According to HSE06, orthorhombic SrCuO₂ (-2.4% axial strain in the [001] direction) has a density of states N(E) averaged over approximately E_F ± 0.2 eV of 0.107 states/eV per atom.

According to TM, SrNbS₃ [#221] has a density of states N(E) averaged over approximately E_F ± 0.2 eV of 0.285 states/eV per atom.